DFT results

cubic Hf12Co3Pt (Fm-3, #202) / MACE-MPA-0 (machine-learned potential) / mean atomic volume: 19.3 Å³ per atom
MgHf2Pd9 (P4/mmm), neutral Mg-on-Hf antisite, 24-atom cell, from the pure elements / HSE06 (remark: doubtful: it includes the strain energy of another functional's geometry) / E_form: 2.06 eV
(11-20)-oriented rhombohedral MgTi3O6 surface (R-3, #148), film thickness 10.3 Å / r²SCAN+rVV10 / electron affinity: 3.86 eV
VNi2Al (P4/mmm), (110) surface, 3.7 Å film / PBEsol / vacuum work function: 4.51 eV
(0001)-oriented hexagonal UPt3 surface (P6_3/mmc, #194), film thickness 5.0 Å / HISS / density of states N(E) averaged over approximately EF ± 0.2 eV: 0.373 states/eV per atom / spin polarisation near the Fermi level: 4.51 % / maximum atom-resolved spin moment: 1.938 Bohr magnetons
CdZn3S4 (R3m), (11-20) surface, 3.9 Å film / HSE06 / nearest-neighbor distance averaged over all atoms: 2.283 Å / geometric slab thickness excluding atomic radii: 2.618 Å / smallest interatomic separation: 2.255 Å
tetragonal TaV2W2Si10 (I4/mmm, #139), point defect Mo_W, Mo doping level: 25% / PBEsol / density of states N(E) averaged over approximately EF ± 0.4 eV: 0.290 states/eV per atom
rhombohedral Pt2PdNi4 (R3m, #160), point defect Al_Ni (next to 9 Ni and 3 Pd), Al doping level: 25% / optB88-vdW / density of states N(E) averaged over approximately EF ± 0.4 eV: 1.262 states/eV per atom / spin polarisation near the Fermi level: -32.36 % / net spin magnetic moment per cell: 1.842 Bohr magnetons / maximum atom-resolved spin moment: 0.658 Bohr magnetons
BaVSn2F8 (P-1) / vdW-DF2 (remark: doubtful: it includes the strain energy of another functional's geometry) / E_form: -3.06 eV/atom
tetragonal Nb2MoCo (P4/mmm, #123) / PBEsol / lattice constant a: 3.158 Å / c: 6.043 Å / theoretical density: 9.385 g cm⁻³ / nearest-neighbor distance averaged over all atoms: 2.685 Å / smallest interatomic separation: 2.674 Å
orthorhombic SrIrIn4 (Pmma, #51), point defect Zn_In (next to 2 Ir), 1 of 16 replaced / HSE06 / density of states N(E) averaged over approximately EF ± 0.4 eV: 0.275 states/eV per atom
hexagonal BaNi2Ge (P6_3/mmc, #194) / r2SCAN / density of states N(E) averaged over approximately EF ± 0.4 eV: 0.667 states/eV per atom
(0 1 0)-oriented monoclinic NaNiO2 surface (P2_1/c, #14), film thickness 4.5 Å / r2SCAN / maximum atom-resolved spin moment: 1.162 Bohr magnetons
tetragonal NaLiS2 (I-4m2, #119) / BLYP / electron band mass: 0.58 m_e
trigonal Zr6C2N (P-31m, #162), point defect Nb_Zr, 1 of 18 replaced / PBEsol / ΔE_sub: 0.47 eV
cubic MgCu2In (Fm-3m, #225) / PET-OMat-S (machine-learned potential) / arithmetic mean of the Voigt and Reuss shear moduli: 32.17 GPa / E_Hill: 85.60 GPa / elastic stiffness c11: 99.65 GPa / elastic stiffness c12: 76.40 GPa / elastic stiffness c44: 61.71 GPa / polycrystalline Poisson's ratio ν (Hill average): 0.331
orthorhombic In2Bi2S2SeTe3 (Imm2, #44) / PBEsol (remark: doubtful: it relaxed to a cell whose proportions differ from the given one's by over 8%) / E_form: -0.14 eV/atom
monoclinic In2Sn3S7 (P2_1/m, #11), point defect Va_Sn^{×} (site 1 of 3), 48-site supercell / PBEsol / calculated largest spacing between adjacent energy levels near the Fermi level: 0.402 eV / calculated HOMO-LUMO gap: 0.086 eV
Ti2Rh9Zn (P4/mmm) / r2SCAN / lattice constant a: 3.809 Å / c: 11.46 Å
Ni5CuAl4 (P4/mmm), (110) surface, 8.1 Å film / SOGGA / calculated bandgap: 0.00 eV
tetragonal La2TaIr3Si4 (P-4m2, #115), point defect W_Ta, 1 of 4 replaced / PBEsol / ΔE_sub: 0.74 eV
(1 0 0)-oriented tetragonal RbMgAgTe2 surface (I-4m2, #119), film thickness 11.2 Å / HSE06 / ionization energy: 4.31 eV
BaLa2SnO6 (P21/c) / SevenNet-0 (machine-learned potential) / mean atomic volume: 16.9 Å³ per atom
monoclinic HfZr2SeSTe4 (Cm, #8) / LAK / density of states N(E) averaged over approximately EF ± 0.4 eV: 0.190 states/eV per atom